Calculated properties

Formula & Space group & Functional & Remark & Result \\
\hline
Ba$_2$SrCa$_6$ & C2/m & DFT (r2SCAN) & - & states at the Fermi level per eV per atom of its element (Ba 5d) 0.96; states at the Fermi level per eV per atom of its element (Sr 4d) 0.57; states at the Fermi level per eV per atom of its element (Ca 3d) 0.49 \\
KNaMoO$_4$ & P2$_1$/m & DFT (r2SCAN) & - & r2SCAN gap without the coupling 4.92 eV \\
Sr$_2$Zn(OH)$_6$ & P2$_1$/c & DFT (r2SCAN) & - & bulk modulus 61 GPa \\
YSc$_2$Te$_4$ & Cmcm & r²SCAN+rVV10 & - & resistivity times mean free path along worst axis 85.3 ×10⁻¹⁶ Ω m²; spin polarisation of current 6 % \\
SrMg2Pd2 & I4/mmm & DFT (r2SCAN) & - & quadrupole coupling size (Mg) 2.05 MHz; highest NQR line (Mg) 0.616 MHz; field gradient Vzz (Pd) -6.14 ×10²¹ V/m²; field gradient's asymmetry (Pd) 0.00; quadrupole coupling size (Pd) 98.0 MHz; highest NQR line (Pd) 29.4 MHz \\
Mn$_3$CrO$_6$ & P1 & r²SCAN+U & - & Neel temperature 174 K; mean field temperature 273 K; Curie Weiss temperature 118 K; magnon bandwidth 72 meV \\
YScZn$_{10}$ & Pmmm & DFT (r2SCAN) & - & permittivity at 633 nm (ε1) 4.2; permittivity at 633 nm (ε2) 21 \\
YSc$_2$ZnC & P4/mmm & DFT (r2SCAN) & - & volume 19.8 Å³ per atom \\
DyRhSn & P-62m & DFT (r2SCAN) & - & elastic constant (C11) 184 GPa; elastic constant (C12) 83.4 GPa; elastic constant (C13) 99.1 GPa; elastic constant (C33) 139 GPa; elastic constant (C44) 55.1 GPa \\
CaScSe$_2$ & P4/nmm & DFT (r2SCAN) & - & reflectance (450 nm) 13 %; reflectance (550 nm) 9 %; reflectance (633 nm) 7 %; reflectance (650 nm) 10 % \\
RbScS$_2$ & R$\bar{3}$m & DFT (r2SCAN) & - & electrons per atom (filled shells, Rb 4p) 6.0; band centre from the valence band top (filled shells, Rb 4p) -10.69 eV; electrons per atom (filled shells, Sc 3d) 1.6; electrons per atom (filled shells, S 3p) 5.0; band centre from the valence band top (filled shells, S 3p) -1.78 eV \\
Hf5CN4 & R-3m & DFT (r2SCAN) & - & states at the Fermi level per eV per atom of its element (Hf 5d) 0.42; states at the Fermi level per eV per atom of its element (C 2p) 0.11; states at the Fermi level per eV per atom of its element (N 2p) 0.10 \\
YAlSe$_3$ & Pm & r²SCAN+rVV10 & - & elastic constant (C11) 34.1 GPa; elastic constant (C12) 10.7 GPa; elastic constant (C13) 13.7 GPa; elastic constant (C22) 95.4 GPa; elastic constant (C23) 9.4 GPa; elastic constant (C33) 34.1 GPa \\
TiV$_8$W$_3$ & P3m1 & DFT (r2SCAN) & metallic, and in good metals electrons carry most of the heat & bulk over shear modulus 2.65; longitudinal sound speed 5.87 km/s; transverse sound speed 2.94 km/s; mean sound speed 3.30 km/s; Debye temperature 406 K; minimum lattice thermal conductivity 1.1 W/(m K) \\
CaNi$_4$Si$_2$ & P4$_2$/mnm & DFT (r2SCAN) & - & unscreened plasma energy of free electrons 3.64 eV; least unscreened plasma energy over polarisations 2.61 eV; lowest plasmon 16.77 eV; plasmonic quality −ε1/ε2 at 633 nm 0.38; sunlight absorbed by an opaque piece 38 %; daylight through a 10 nm film 28 % \\
Ba4Cu3TiO9 & Pm-3n & DFT (r2SCAN) & - & electron density of states mass 4.3 m_e; effective density of conduction states at 300 K 2.3e+20 per cm³; distance to the next conduction band of its spin 0.00 eV; hole mass 0.54 m_e; hole density of states mass 2.6 m_e; effective density of valence states at 300 K 1.1e+20 per cm³ \\
K$_2$InSn$_2$Cl$_7$ & Imm2 & r²SCAN+rVV10 shifted to the HSE06 gap & - & refractive index at long wavelengths 1.93; electronic permittivity 3.73; refractive index at 589 nm 2.05; birefringence at long wavelengths 0.159; birefringence at 589 nm 0.258; Abbe number 8.1 \\
Ca2LaMn2O7 & Cmcm & r²SCAN+U & - & nearest neighbours (Mn–O) 1.86 Å; nearest neighbours (Ca–O) 2.24 Å; nearest neighbours (La–O) 2.45 Å \\
Ca$_2$V$_2$O$_7$ & C2/m & DFT (r2SCAN) & - & elastic constant (C44) 46.1 GPa; elastic constant (C55) 45.3 GPa; elastic constant (C66) 30.7 GPa; elastic constant (C15) -10.4 GPa; elastic constant (C25) 22.6 GPa; elastic constant (C35) 5.8 GPa \\
Cs$_2$CrCl$_4$F$_2$ & C2/m & r²SCAN+U+rVV10 & - & nearest neighbours (Cr–F) 1.80 Å; nearest neighbours (Cr–Cl) 2.32 Å; nearest neighbours (Cs–F) 3.06 Å \\
Hf$_4$MnGa$_3$ & Pmm2 & DFT (r2SCAN) & - & field gradient Vzz (Mn) -3.16 ×10²¹ V/m²; field gradient's asymmetry (Mn) 0.82; quadrupole coupling size (Mn) 25.2 MHz; highest NQR line (Mn) 6.86 MHz \\
Ag$_2$PbCuBr$_6$ & P1 & r²SCAN+U+rVV10 & - & states at the Fermi level per eV per atom of its element (Ag 4d) 0.32; states at the Fermi level per eV per atom of its element (Pb 6s) 0.024; states at the Fermi level per eV per atom of its element (Pb 6p) 0.043; states at the Fermi level per eV per atom of its element (Cu 3d) 0.69; states at the Fermi level per eV per atom of its element (Br 4p) 0.30 \\
YSc$_2$PdO & P4/mmm & DFT (r2SCAN) & - & resistivity times mean free path along worst axis 16.4 ×10⁻¹⁶ Ω m²; spin polarisation of current 16 % \\
BaPt$_6$Sb$_4$ & I$\bar{4}$2m & DFT (r2SCAN) & - & mean Bader charge (Ba) 1.31 e; mean Bader charge (Pt) -0.63 e; mean Bader charge (Sb) 0.62 e \\